First-principles data

With DFT (LDA), we obtain for the neutral point defect Zr_Ti (site 2 of 3) in ordered Zr₀.₆₂₅Ti₀.₃₇₅N [P2/m] (calculated in a cell of 32 atoms) an electronic DOS in a window of about ±0.4 eV centered on the Fermi energy of 0.366 states/eV per atom.

With DFT-PBEsol, we obtain for a neutral Na vacancy in NaCrSe2 [P-3m1] (36-atom cell) a total magnetization of the cell of 26 Bohr magnetons and a max. atomic spin moment ms of 2.914 Bohr magnetons.

With r2SCAN+rVV10, we obtain for the (100) surface of YMnFeGe₂ [I4̄m2] (3.9 Å slab) an electronic DOS in a window of about ±0.2 eV centered on the Fermi energy of 0.377 states/eV per atom, a degree of spin polarisation around EF of 67.36 % and a max. atomic spin moment ms of 3.708 Bohr magnetons.

With rMS-RPBEl, we obtain for Mg₂ZrRh [P4mm] (remark: doubtful: it includes the strain energy of another functional's geometry) an enthalpy of formation of -0.36 eV per atom.

With PET-MAD-S 1.6 (machine-learned potential), we obtain for Hf₂IrSi₂ [P4/mbm] a V/N of 16.1 A^3/atom.

With DFT-HSE06, we obtain for ordered FeSi₀.₈₇₅Ge₀.₁₂₅ [R3] (remark: doubtful: it includes the strain energy of another functional's geometry) an enthalpy of formation of 0.05 eV per atom.

Calculations on the neutral point defect V_Pd (site 3 of 4) in Pd₇Cu₄In [P1̄] (24-atom host supercell, chemical potentials taken from the elemental phases) with DFT-PBEsol yield an energy of formation of 1.35 eV.

Calculations on a (010) film of WPt2 (about 8 Å thick, with Pd for the outermost Pt) with DFT-HSE06 yield a calculated band gap Eg of 0.00 eV.

Calculations on Zr₃S₂TeSe₃ [P1] with r2SCAN+D3(BJ) yield an enthalpy of formation of -1.58 eV per atom.

Calculations on the (110) surface of CaAg₂TeSe₄ [Imma] (14.1 Å slab) with DFT-r2SCAN yield an electronic DOS in a window of about ±0.2 eV centered on the Fermi energy of 0.150 states/eV per atom.

Calculations on Ti5NiGa4 [P4/mmm] with r2SCAN-L (remark: doubtful: it includes the strain energy of another functional's geometry) yield an enthalpy of formation of -0.44 eV per atom.

With vdW-DF3-opt2, we obtain for the (100) surface of Zr₄TiIn₃ [I4/mmm] (10.8 Å slab) (remark: doubtful: it includes the strain energy of another functional's geometry) a surface energy per unit area of 1.58 J m-2.

With DFT-HSE06, we obtain for the point defect Al_Sn (next to 3 Ge and 1 Si) in ordered Sn₀.₁₂₅Ge₀.₄₃₇₅Si₀.₄₃₇₅ [Pm] (1 of 4 replaced) a calculated energy gap between occupied and unoccupied states of 0.000 eV.

Calculations on the (100) surface of ordered PbSe₀.₅Te₀.₅ [I4₁/amd] (9.4 Å slab) with DFT (LDA) yield an electron affinity (EA) of 4.19 eV.

Calculations on the (112̄0) surface of Hg₂ZnTe₃ [P3m1] (9.0 Å slab) with DFT-HSE06 yield an electron affinity (EA) of 3.89 eV.

With MACE-MPA-0 (machine-learned potential), we obtain for VTaNbC₃ [I4mm] a compression modulus of 317 GPa.